Computed values

rev-vdW-DF2//r2SCAN+rVV10 gives the reaction O-H* + Ru(tmm)(CO)3 → O-Ru(CO)3(tmm·H)* (Ru(tmm)(CO)3 = tricarbonyl(trimethylenemethane)ruthenium) on ($\bar{1}$11) facet of monoclinic HfO$_{2}$ bearing 2.3 terminal and 2.3 bridging hydroxyl (OH) groups per square nanometer (1.31 nm² supercell) (remark: r2SCAN+rVV10 missed its lab check on barriers; a lower path may exist; the reference surface relaxed to a lower form; the surface rearranged as it relaxed) a transition-state energy referenced to the reactants at infinite separation of 0.59 eV.
r2SCAN+rVV10 gives the reaction SiH(NMe2)3 → Si(NMe2)3* + H* (SiH(NMe2)3 = tris(dimethylamino)silane) at a full inhibitor layer of aniline (bound by aniline → C6H6N* + ½ H2; 2.7 per nm²) on W (110), bare (1.48 nm² supercell) (remark: not checked against measurements) a transition-state energy referenced to the reactants at infinite separation of 0.85 eV, a reaction barrier from the adsorbed state of 1.69 eV and a ΔE$_{r}$ for forming the adsorbed products from the non-interacting reactants of -1.09 eV.